Q: What does DFT-HSE06 give for the (010) surface of Hf5TaC6 (C2/m) (9.7 Å film)?
A: The calculated bandgap energy is 0.00 eV.

Task: estimate the DFT-HSE06 result for HgAl2Ga2Sb4Te (Pm).
Answer: calculated bandgap energy 0.97 eV

Task: estimate the DFT-r2SCAN result for Zr2Nb(100) (P4/nmm) (film thickness 8.3 Å).
Answer: calculated bandgap energy 0.00 eV

Q: What does HISS give for CaTi2WO8(100) (C2/m) (film thickness 7.0 Å)?
A: The calculated bandgap energy is 5.06 eV.

Task: estimate the DFT-PBEsol result for PdAu5InSb (Amm2).
Answer: calculated bandgap energy 0.00 eV

Q: What does HSE12s give for the (110) surface of Mg2Au3Bi (P4/mmm) (4.7 Å film)?
A: The calculated bandgap energy is 0.00 eV.

Q: What does DFT-HSE06 give for Rh3PtAl4 (Pmmm)?
A: The calculated bandgap energy is 0.00 eV.

Q: What does DFT-r2SCAN give for Th2Pd2In(100) (P4/mbm) (film thickness 3.9 Å)?
A: The calculated bandgap energy is 0.00 eV.